Simulation summary

We ran DFT (LDA) on Ta2Te3Se [P-3m1] (remark: doubtful: it includes the strain energy of another functional's geometry) and found that its formation energy is -0.4 eV/atom.